## Ag(100)|MgO|NiO
VASP (PBE+U) results
Φ: 3.70 eV
energy of ordering: 46.9 meV
work of separation (WoS): 0.357 J m-2